DFT results

r2SCAN+rVV10 run on TiMg6Se8 (No. 225) finished: incompressibility = 60 GPa
DFT (r2SCAN) run on Co3Si (Cmmm) finished: incompressibility = 218 GPa
DFT (r2SCAN) run on Y7GdSi8O28 (No. 1) finished: incompressibility = 119 GPa
r2SCAN+U run on Co4Cu3CsGe2O12 (No. 12) finished: incompressibility = 95 GPa
DFT (r2SCAN) run on AlW2ScB4 (No. 194) finished: incompressibility = 231 GPa
DFT (r2SCAN) run on InTaOs2 (No. 225) finished: incompressibility = 270 GPa
DFT (r2SCAN) run on monoclinic CoSb2 finished: incompressibility = 107 GPa
DFT (PBEsol) run on La4NaKGe2Te3 (No. 156) finished: incompressibility = 30 GPa